Simulation summary

formula; case; method; remark; isotropic ²⁹Si hyperfine coupling a [MHz]; axial ²⁹Si hyperfine coupling b (A∥ = a + 2b) [MHz]
Si; B_{Si}–N_{Si} complex, charge -1, spin 1/2, about C3v symmetry, nucleus: Si with 4 Si at 2.36 Å, 5.59 Å from the atom with the most spin, mean of 3 alike; r2SCAN on HSE06 geometries; "sensitive to the k-mesh; the isotropic part lacks core polarization"; -27.3; -1.46